According to SevenNet-l3i5 (machine-learned potential), InGaAlAs₃ (Cm) (-1% uniaxial strain along [001]) has a volume of 26 Å³/atom. At the PBEsol level, GeSe₂ (I-42d) (remark: doubtful: it relaxed to a cell whose proportions differ from the given one's by over 8%) shows a volume of 28 Å³/atom. According to CHGNet 0.3.0 (machine-learned potential), NiCu₃ (R-3m) (-1% biaxial strain in the (0001) plane) has a volume of 11 Å³/atom. At the PBE level, CrTi₆C₄Al (P-6m2) shows a volume of 13 Å³/atom. According to PET-MAD-S 1.6 (machine-learned potential), ordered Zr₀.₅Ti₀.₅Ir₂ (F-43m) has a volume of 16 Å³/atom. At the MS2 level, Sn3SSeTe (P3m1) shows a volume of 27 Å³/atom. At the PW91 level, GeSb₂Te₄ (I-4m2) shows a volume of 33 Å³/atom. According to PBEsol, Ba₂LiScO₄ (P4/mmm) (+1% biaxial strain in the (001) plane) has a volume of 17 Å³/atom.